Calculated properties

RhTa₂Zr₂(110) slab (I4/mmm, no. 139), 4.7 Å film by BEEF-vdW => DOS near E_F (about ±0.2 eV) 1.317 states/eV per atom
AlMg₂Ca₃(110) slab (P4/mmm, no. 123), 8.1 Å film by mTASK => DOS near E_F (about ±0.2 eV) 0.589 states/eV per atom
MoTiN (I4₁md, no. 109) by LDA => DOS near E_F (about ±0.2 eV) 0.743 states/eV per atom
Bi₂AuSb(10-10) slab (R-3m, no. 166), 7.4 Å film by r2SCAN+D4+SOC => DOS near E_F (about ±0.2 eV) 0.308 states/eV per atom
SnTi₄PN₂(11-20) slab (P-6m2, no. 187), 7.8 Å film by HSE06 => DOS near E_F (about ±0.2 eV) 0.392 states/eV per atom
NiBi2O6 (P42/mnm), (001) surface, 14.7 Å film by PBEsol => DOS near E_F (about ±0.2 eV) 0.427 states/eV per atom, spin polarization near E_F -12.83 %, largest local magnetic moment (spin contribution) 0.710 μ_B
MgZr2 (C2/m) by r2SCAN => DOS near E_F (about ±0.2 eV) 0.532 states/eV per atom, average v_F 4.282 10⁵ m/s
In₅Ir₂Ba(100) slab (Immm, no. 71), 8.7 Å film by r2SCAN => DOS near E_F (about ±0.2 eV) 0.609 states/eV per atom
AgSc₃Mg₄(110) slab (P4/mmm, no. 123), 7.4 Å film by PBEsol => DOS near E_F (about ±0.2 eV) 1.187 states/eV per atom
Hf3Cr2N5 (I4/mmm) by r2SCAN => DOS near E_F (about ±0.2 eV) 0.297 states/eV per atom, spin polarization near E_F 28.21 %, largest local magnetic moment (spin contribution) 2.891 μ_B
Nb₄TaSi₃(100) slab (I4/mcm, no. 140), 10.0 Å film by BEEF-vdW => DOS near E_F (about ±0.2 eV) 0.814 states/eV per atom
TiWMoAl (F-43m), (110) surface, 8.8 Å film by rev-vdW-DF2 => DOS near E_F (about ±0.2 eV) 0.749 states/eV per atom
Ta₂Hf₂CN₃(11-20) slab (P-3m1, no. 164), 7.7 Å film by PBEsol => DOS near E_F (about ±0.2 eV) 0.571 states/eV per atom
Al₃Ag (Pmmn, no. 59) by OFR2 => DOS near E_F (about ±0.2 eV) 0.292 states/eV per atom
Ti2NbIn (Cmcm) by HSE12s => DOS near E_F (about ±0.2 eV) 0.794 states/eV per atom
MoW₄Nb (Amm2, no. 38) by r2SCAN => DOS near E_F (about ±0.2 eV) 0.400 states/eV per atom